DFT results

compound, symmetry, case, functional, longest distance from Zr to its first shell of neighbours [Å], strain normal to the (001) plane [%]
RbLaZr2O6 (rubidium lanthanum zirconium oxide), Amm2, under biaxial strain of +0.8% in the (001) plane, DFT (PBE), 2.162, -0.562